First-principles data

tetragonal WCaSr2O6 (space group I4/m, no. 87), p-type carriers; r²SCAN + SOC; thermoelectric power at 600 K and a carrier density of 1e+18 cm⁻³ 860 μV/K; thermoelectric power at 600 K and a carrier density of 1e+19 cm⁻³ 662 μV/K; thermoelectric power at 600 K and a carrier density of 1e+20 cm⁻³ 464 μV/K; thermoelectric power at 600 K and a carrier density of 1e+21 cm⁻³ 265 μV/K
zinc metasilicate ilmenite; r²SCAN; low-frequency dielectric constant 12.5
trigonal KNaTeO3·3H2O (space group P31c, no. 159), p-type carriers; r²SCAN + SOC; thermoelectric power at 600 K and a carrier density of 1e+18 cm⁻³ 781 μV/K; thermoelectric power at 600 K and a carrier density of 1e+19 cm⁻³ 582 μV/K; thermoelectric power at 600 K and a carrier density of 1e+20 cm⁻³ 384 μV/K; thermoelectric power at 600 K and a carrier density of 1e+21 cm⁻³ 180 μV/K
NaScP2S6 (space group Fdd2), at 600 K; r²SCAN; κ_L ∥ a (within one 100 nm grain) 0.43 W m-1 K-1; lattice thermal conductivity along the b axis within a single 100 nm grain 0.67 W m-1 K-1; lattice thermal conductivity along the c axis within a single 100 nm grain 0.90 W m-1 K-1
triclinic W2CuLaO8 (space group P-1, no. 2); r²SCAN + SOC (remark: The undoped crystal's own electrons and holes change the coefficient by 10 μV/K or more up to 10¹⁸ per cm³ at 900 K, and the second set's often at heavier doping and lower temperature too. Those values hang on the gap, and on giving electrons and holes the same relaxation time. r2SCAN usually makes a gap too narrow. HSE06 gives these bands a gap of 2.64 eV); σ/τ in the direction of maximum conductivity at zero doping and T = 900 K 0.0017 ×10¹⁸ per Ω m s; second-highest principal conductivity over scattering time at 900 K without doping 0.00088 ×10¹⁸ per Ω m s; σ_3/τ (undoped, 900 K) 0.00035 ×10¹⁸ per Ω m s
tetragonal PbTiO3 (space group P4mm); r²SCAN; P_s 117 μC/cm²; upper limit of the energy barrier to polarisation reversal 29.7 meV per atom; polar well depth ΔE per atom (upper bound) 29.7 meV per atom; upper bound on the ideal switching field 4.4 MV/cm; energy of the nonpolar reference structure relative to the polar phase 29.7 meV per atom [observed: spontaneous polarisation 75 μC/cm² (perovskite, 298 K)]
open-framework silicon (Si24); r²SCAN; frequency of the strongest Raman-active phonon 481 cm^-1; percent area of the most intense Raman band 23; Raman efficiency dS/dΩ of the most intense line 1100 ×10⁻⁹ per cm per sr; Raman efficiency summed over all modes 5000 ×10⁻⁹ per cm per sr; average electronic dielectric constant 11.38 [observed: Si (Fd-3m): electronic permittivity 12.1]
monoclinic potassium tetrafluoromanganate(III) (KMnF4) (space group P2_1/c, no. 14), 300 K; r²SCAN+U; 50% thermal conductivity accumulation frequency at 100 nm grain size 65 cm^-1; 90% thermal conductivity accumulation frequency at 100 nm grain size 530 cm^-1
Ba2Sc2O5 (space group P4/mmm); HSE06; optical permittivity ε_opt 3.88; refractive index 1.97; birefringence magnitude 0.012; reflectance R (hν < E_g) 0.107; electronic polarisability 16.5 Å³ per formula unit
rhombohedral MnMgO2 (space group R-3m, no. 166), 600 K; r²SCAN+U; κ_ph ∥ a 6.9 W m-1 K-1; lattice contribution to the b-axis thermal conductivity 6.9 W m-1 K-1; c-axis phonon thermal conductivity k_ph 5.7 W m-1 K-1
triclinic Ag2BaGeTe3Se (space group P1, no. 1); r²SCAN+rVV10; average frequency weighted by the Ag partial VDOS 68 cm^-1; average frequency weighted by the Ba partial VDOS 74 cm^-1; average frequency weighted by the Ge partial VDOS 187 cm^-1; average frequency weighted by the Te partial VDOS 98 cm^-1; average frequency weighted by the Se partial VDOS 127 cm^-1
half-Heusler BiRhZr; r²SCAN; Kurtz–Perry effective second-harmonic generation coefficient d_KP 174 pm/V; maximum SHG coefficient d for parallel pump and harmonic polarizations 238 pm/V; refractive index 4.161; Miller coefficient 0.040 pm/V
orthorhombic TaIn2BiO8 (space group Cmmm, no. 65); r²SCAN; average frequency weighted by the Bi partial VDOS 151 cm^-1; average frequency weighted by the In partial VDOS 176 cm^-1; average frequency weighted by the Ta partial VDOS 155 cm^-1; average frequency weighted by the O partial VDOS 424 cm^-1
monoclinic NbBa2Li3N4 (space group C2/c, no. 15); r²SCAN; mean atomic volume 15.4 Å³/atom
tetragonal SnIn2Te4 (space group I-4, no. 82); r²SCAN (remark: signs depend on the cell's orientation); frequency-doubling coefficient d14 301 pm/V; frequency-doubling coefficient d31 23.9 pm/V
Bi2O3 (space group P-421c); r²SCAN; frequency of the strongest Raman-active phonon 316 cm^-1; percent area of the most intense Raman band 25; Raman efficiency dS/dΩ of the most intense line 980 ×10⁻⁹ per cm per sr; Raman efficiency summed over all modes 3800 ×10⁻⁹ per cm per sr; average electronic dielectric constant 5.71
cotunnite-type barium fluoride; r²SCAN; low-frequency dielectric constant 10.6 [observed: BaF2 (cubic, Fm-3m): static permittivity 7.33 (at 2 MHz)]
monoclinic iron dititanate (FeTi2O5) (space group C2/c, no. 15); r²SCAN+U; average frequency weighted by the Fe partial VDOS 197 cm^-1; average frequency weighted by the Ti partial VDOS 305 cm^-1; average frequency weighted by the O partial VDOS 429 cm^-1
monoclinic HgGeSe (space group C2/m, no. 12), mobile electrons; HSE06 + SOC; thermoelectric power at 900 K and a carrier density of 1e+18 cm⁻³ -37 μV/K; thermoelectric power at 900 K and a carrier density of 1e+19 cm⁻³ -37 μV/K; thermoelectric power at 900 K and a carrier density of 1e+20 cm⁻³ -41 μV/K; thermoelectric power at 900 K and a carrier density of 1e+21 cm⁻³ -49 μV/K
orthorhombic Ca3SiO (space group Pnma, no. 62), mobile electrons; HSE06 + SOC; thermoelectric power at 600 K and a carrier density of 1e+18 cm⁻³ -459 μV/K; thermoelectric power at 600 K and a carrier density of 1e+19 cm⁻³ -270 μV/K; thermoelectric power at 600 K and a carrier density of 1e+20 cm⁻³ -112 μV/K
monoclinic PtCuBi2O6 (space group P2_1/c, no. 14), 600 K; r²SCAN; 50% thermal conductivity accumulation frequency at 100 nm grain size 49 cm^-1; 90% thermal conductivity accumulation frequency at 100 nm grain size 164 cm^-1
orthorhombic ErAsSe (space group Pnma, no. 62), 600 K; r²SCAN (remark: metallic, and in good metals electrons carry most of the heat; the lattice part leaves out scattering by electrons, so may be too high); κ_ph ∥ a 1.3 W m-1 K-1; lattice contribution to the b-axis thermal conductivity 3.6 W m-1 K-1; c-axis phonon thermal conductivity k_ph 3.2 W m-1 K-1
tetragonal In3CuSb2Te2 (space group P-4m2, no. 115); r²SCAN+rVV10; average on-site harmonic force constant for copper 55 N/m; average on-site harmonic force constant for indium 113 N/m; average on-site harmonic force constant for antimony 137 N/m; average on-site harmonic force constant for tellurium 111 N/m
Bi2SnSe4 (space group R-3m), electrons; r²SCAN + SOC (remark: The undoped crystal's own electrons and holes change the coefficient by 10 μV/K or more up to 10¹⁸ per cm³ at 300 K, up to 10¹⁹ at 600 K and up to 10²⁰ at 900 K, and the second set's often at heavier doping and lower temperature too. Those values, of which some even have their sign reversed, hang on the gap, and on giving electrons and holes the same relaxation time. r2SCAN usually makes a gap too narrow. HSE06 gives these bands a gap of 0.20 eV); thermoelectric power at 600 K and a carrier density of 1e+18 cm⁻³ 43 μV/K; thermoelectric power at 600 K and a carrier density of 1e+19 cm⁻³ -37 μV/K; thermoelectric power at 600 K and a carrier density of 1e+20 cm⁻³ -86 μV/K